First-principles data

| compound | symmetry | case | functional | remark | result |
|---|---|---|---|---|---|
| C-substituted CoSi₂(110) (one Co replaced in the terminating Co/Si plane) | - | - | RPBE on rescaled rev-vdW-DF2 geometries | the same calculation in rev-vdW-DF2 missed its lab check on pure metals | substitutional formation energy (C from CH₄(g) − 2 H₂(g), Co to ferromagnetic solid Co) 3.52 eV; energy of segregation from the corresponding site 3.8 Å deep to this site (negative if favorable) -1.02 eV |
| isolated Ir adatom at an Sn-alloyed A-type step edge on Ir(111) (Sn in alternate edge sites) | - | - | RPBE | the adatom is metastable, as it's lower once it enters or rearranges the surface; the added element's arrangement is assumed | E_step − E_terrace (adatom at the lower step edge) -1.221 eV |
| compacted amorphous SiO₂ | - | one Kr atom, at one supercell's bottleneck, ringed by 9 Si and 9 O atoms and centred 2.16 Å from the nearest atom of the empty host, with a closest Kr–O contact of 2.62 Å | r2SCAN+rVV10 | not checked against measurements; the glass is a bond-switching model | energy barrier for permeation from the gas phase to the highest saddle point on the most favourable path through the glass 3.07 eV; bottleneck energy of the easiest diffusion path through the glass, relative to the most stable site 2.82 eV; ZPE correction to the permeation barrier 0.02 eV |
| Si-H oxidation of SiH₂F-H by CH3COOOH(aq) | - | 3 more waters included explicitly, 1 mol dm⁻³ etchant, oxidation proceeds stepwise | LC-ωPBE-D3(BJ)/SMD//B3LYP-D4 | this method missed its lab check | free energy of the pre-reaction complex with respect to the isolated reactants at 25 °C 21.3 kJ/mol; G_rel of the Si–O bond-forming, H-transfer transition state TS1 (25 °C, zero at separated reactants) 36.2 kJ/mol; G_rel of the intermediate (adduct, 25 °C, separated reactants as reference) 34.8 kJ/mol; Gibbs free energy of TS2 (H–O formation, Si–H and O–O cleavage, H transfer) relative to the separated reactants at 25 °C 102.5 kJ/mol; Gibbs energy ΔG of the post-reactive complex relative to the reactants at infinite separation (25 °C) -428.0 kJ/mol |
| niobium (Nb) | Im3̄m, no. 229 | free-standing (111) slab, 0.67 nm thick,, 7 atomic layers thick, [101̄] transport at 300 K, states projected onto atom-centered spheres | DFT (r2SCAN) | magnetic here, unlike the bulk, perhaps spuriously; functionals differ widely on its moments | G_layer/G_total (ballistic, layer 1 from the top) 18.8 %; G_layer/G_total (ballistic, layer 2 from the top) 17.7 %; G_layer/G_total (ballistic, layer 3 from the top) 9.5 %; G_layer/G_total (ballistic, layer 4 from the top) 8.2 % |
| anatase cell of 8 TiO₂ units with aluminum replacing 1 of the titanium atoms and 1 Li in the interstices | - | lowest in energy of the arrangements tried, cell shape and volume relaxed, space group P222, parent anatase cell axes with a ≤ b | DFT (LDA) | the same calculation in PBEsol on the r2SCAN+rVV10 structure missed its lab check | electronic contribution to the permittivity along a 6.35; b-axis optical permittivity 6.35; clamped-ion dielectric constant in the c direction 5.80 |
| underdense amorphous InGaZnO₄ of density 5.53 g/cm³ | - | O atom (bonded to 1 In, 1 Ga and 1 Zn; 3.84 Å from the defect) at interstitial H (charge -1; as a hydroxyl; nearest metals In at 2.5 Å, In at 2.7 Å, Ga at 2.9 Å, In at 3.0 Å and Ga at 3.0 Å) | HSE06 on r2SCAN geometries | such values missed their lab check; a learned potential made the glass; it may ionize in a larger cell; metals trap two of the electrons, and in HSE06 such forms are almost never as stable as charge +1 | C_Q (e²qQ/h) of ¹⁷O 5.24 MHz |
| a-In-Ga-O (cation ratio In:Ga = 1:1) | - | O atom (bonded to 1 In and 2 Ga; 3.72 Å from the defect) at an O vacancy holding two H (charge 0; as two H on metals; the missing O was bonded to 2 In and 1 Ga; nearest metals Ga at 1.9 Å, In at 2.1 Å, In at 2.2 Å, Ga at 3.6 Å and In at 3.7 Å) | HSE06 on r2SCAN geometries | such values missed their lab check; a learned potential made the glass | C_Q (e²qQ/h) of ¹⁷O 7.24 MHz |